First-principles data

| Compound | System | Method | Remark | Position of the vertical -1 → 0 level above the top of the valence band of GaN [eV] | E_relax after vertical transition (-1 → 0) [eV] | Mass-weighted atomic displacement on charge capture or emission, ΔQ (0/-1) [amu^½ Å] |
|---|---|---|---|---|---|---|
| interstitial O in the near-interface region of the SiO2/GaN(1-100) system | amorphous SiO2 side of interface 1, depth 0.7 Å, bound to 2 Ga and 1 Si in the +2 charge state, 1 Ga and 1 Si in the -2 state | HSE06 | one site in one model; a metastable level; this method missed its lab check; includes rebonding | 0.38 | 2.73 | 7.0 |